{"formula": "L21 Ir2MnGa", "xc": "r2SCAN", "shear modulus [GPa]": 94, "Young's modulus [GPa]": 248}
{"formula": "Hf4ZrN6", "sg": "Cmcm", "case": "(130) surface", "xc": "the study of adsorption in HSE06+D4 (starting from r²SCAN's structures)", "adsorption energy of CO by HSE06+D4 [eV]": -1.712}
{"formula": "Mg3MoN4", "sg": "Pmn21", "xc": "an optimally tuned hybrid with spin-orbit coupling", "theoretical band gap [eV]": 4.56}
{"formula": "triclinic Hg8Cd3MnTe12", "sg": "P1", "xc": "r²SCAN+rVV10", "volume [Å³ per atom]": 34.4}
{"formula": "K2Li2SnTe4", "sg": "Ibam", "xc": "r²SCAN+rVV10", "bulk modulus [GPa]": 18}
{"formula": "monoclinic LaYO2(O2)", "sg": "Cm", "case": "Ca on the Y site (Ca_{Y})", "xc": "the study of a defect (r²SCAN, against HSE06's band edges, with one trapped carrier's self-interaction removed)", "defect's formation energy in mid-gap, under the growth that favours it [eV]": -1.02}
{"formula": "La3Ta2N6", "sg": "I4/mmm", "xc": "r2SCAN", "surface energy of the lowest termination of the easiest face at the N-rich limit [J/m²]": 1.09, "work function of the lowest termination of the easiest face at the N-rich limit [eV]": 1.76}
{"formula": "K2Ca2Si2O7", "sg": "P-31m", "xc": "r2SCAN", "density [g/cm³]": 3.10, "energy above competing phases [meV/atom]": 11, "cohesive energy [eV/atom]": 5.65}
{"formula": "rhombohedral Y3MoO6", "sg": "R-3", "xc": "r²SCAN+U", "magnetic moment [μB per atom]": 0.00}
{"formula": "orthorhombic Be2PN3", "sg": "Cmc2_1", "case": "bands: hse06, direction: fastest, kelvin: 300, field: 100, length: 50", "xc": "ensemble Monte Carlo (on r²SCAN's valleys corrected by HSE06)", "maximum drift velocity of electrons [10⁷ cm/s]": 1.93, "field at which electrons reach 90% of their maximum velocity [kV/cm]": 250, "fall of the electrons' velocity between the field of its maximum and twice that field [%]": 5, "drift velocity of electrons at 100 kV/cm [10⁷ cm/s]": 1.48, "mean energy of electrons at 100 kV/cm [eV]": 0.071, "mean velocity of electrons over their first 50 nm at 100 kV/cm [10⁷ cm/s]": 1.38}
{"formula": "tetragonal SrCd4Sn2", "sg": "P4_2/mnm", "xc": "r2SCAN", "density [g/cm³]": 6.91, "energy above competing phases [meV/atom]": 53, "cohesive energy [eV/atom]": 2.03, "states at Fermi level [per eV per atom]": 0.37}
{"formula": "Cs3(SeH)Se", "sg": "P21/c", "xc": "r²SCAN+rVV10", "formation energy [eV per atom]": -1.05}
{"formula": "monoclinic LaAc4Pt4", "sg": "C2/m", "xc": "r2SCAN", "formation energy [eV per atom]": -1.16}
{"formula": "CuIn2PSe2", "sg": "I-4m2", "xc": "the study of doping limits (r²SCAN, against HSE06's band edges)", "n-type doping limit below the conduction-band bottom [eV]": -0.23, "p-type doping limit above the valence-band top [eV]": 0.38, "lower doping limit [eV]": -0.23}
{"formula": "orthorhombic In3GeO6", "sg": "Cmc2_1", "xc": "r2SCAN", "bulk modulus [GPa]": 143}
{"formula": "Ni3O4", "sg": "Cmmm", "case": "(201) surface", "xc": "r2SCAN", "adsorption energy of COOH by r2SCAN [eV]": -2.70, "adsorption energy of HCOO by r2SCAN [eV]": -0.98, "adsorption energy of COOH less that of HCOO by r2SCAN [eV]": -1.724}
{"formula": "Ba2AgScO4", "sg": "P4/mmm", "xc": "r2SCAN", "bulk modulus [GPa]": 91}
{"formula": "Pb2O3", "sg": "P21/c", "case": "(100) surface", "xc": "r²SCAN+rVV10", "surface energy [J/m²]": 0.57}
{"formula": "α-tricalcium dinitride", "observed": "formation enthalpy -431 kJ/mol (298 K)", "xc": "r2SCAN", "formation energy [eV per atom]": -0.96}
{"formula": "rhombohedral HgInPSe", "sg": "R3m", "xc": "the study of doping limits (r²SCAN+rVV10, against HSE06's band edges)", "p-type doping limit above the valence-band top [eV]": 0.95}
{"formula": "triclinic Bi8RhAs7S24", "sg": "P1", "xc": "r²SCAN+rVV10", "volume [Å³ per atom]": 23.5}
{"formula": "MnZrO3", "sg": "R-3", "xc": "r²SCAN+U", "theoretical band gap [eV]": 3.63}
{"formula": "monoclinic ThTi2O6 (thorium titanate)", "sg": "C2/m", "xc": "r2SCAN", "shear modulus [GPa]": 69, "Young's modulus [GPa]": 182}
{"formula": "trigonal Ti2GeO6", "sg": "P-31m", "case": "(10-12) slab", "xc": "r²SCAN+U+rVV10", "ionization energy [eV]": 7.90}